DFT results

AlB5N6 (space group #156), -1.2% biaxial strain in the (10-10) plane by PET-MAD-S 1.6 (machine-learned potential) => volume per atom 6 Å3/atom
Ag2CdPbO4 (space group P2/m) by MACE-MPA-0 (machine-learned potential) => ΔH_f -0.7 eV per atom
TiSnN2H2 (space group P4mm) by PBEsol => volume per atom 10 Å3/atom
TaNb6 (space group I4/mmm), +0.8% biaxial strain in the (001) plane by r²SCAN+rVV10 => electronic DOS in a window of about ±0.2 eV centered on the Fermi energy 1.484 states/eV per atom